We ran DFT (r2SCAN) on a Ga atom (neighbours O at 1.81, 1.87, 1.90 and 1.93 Å; nearest metal Zn at 2.94 Å; 3.75 Å from the defect) at an O vacancy (charge +2; the missing O was bonded to 1 In and 2 Ga; nearest metals In at 2.0 Å, Ga at 2.7 Å, Ga at 3.0 Å, Ga at 3.2 Å and Ga at 3.7 Å) in reduced-density amorphous InGaZnO₄ (ρ = 4.75 g cm⁻³) (remark: not checked against measurements; a learned potential made the glass; includes a lasting rearrangement of the glass; without the cell's charged background, about 0.2 eV higher per unit of positive charge; with the core hole its sign may differ) and found that its ΔEB(Ga 1s, initial state) with respect to the pristine-film Ga average is 0.02 eV and its initial-state contribution to the Ga 1s binding energy shift, referenced to the same atom with no defect present is 0.16 eV.